Calculated properties

Compound, Space group, Functional, Result
Tl₄InBr₇, No. 12, r2SCAN+rVV10, mean Bader basin volume (Tl) 33.4 Å³; mean Bader basin volume (In) 14.9 Å³; mean Bader basin volume (Br) 35.8 Å³
InHfS₂, No. 156, r2SCAN+rVV10, mean Bader basin volume (In) 31.1 Å³; mean Bader basin volume (Hf) 12.1 Å³; mean Bader basin volume (S) 25.6 Å³
Hf₆Pd₇Ga₁₆, No. 225, r2SCAN meta-GGA, mean Bader basin volume (Hf) 16.1 Å³; mean Bader basin volume (Pd) 18.7 Å³; mean Bader basin volume (Ga) 15.2 Å³
BaPd2P, Cmmm, r2SCAN meta-GGA, mean Bader basin volume (Ba) 24.3 Å³; mean Bader basin volume (Pd) 21.6 Å³; mean Bader basin volume (P) 17.7 Å³